Task: estimate the r²SCAN result for crystalline silicon (Fd-3m) with 7.7×10²⁰ cm⁻³ of oxygen impurities occupying 1.56% of the lattice sites (periodic array of neutral dopants, at the undoped r2SCAN lattice, site symmetry mm2) (remark: not checked against measurements).
Answer: mean bond distance between the oxygen atom and its first neighbours 2.381 angstrom, distance from O to its closest neighboring atom 1.693 angstrom, longest first-neighbour distance around the oxygen atom 3.069 angstrom, magnitude of the O off-centring from the lattice site 1.04 angstrom, average first-shell distance around the replaced atom in the undoped lattice 2.357 angstrom and calculated bandgap variation arising from impurity-induced lattice strain alone -0.014 eV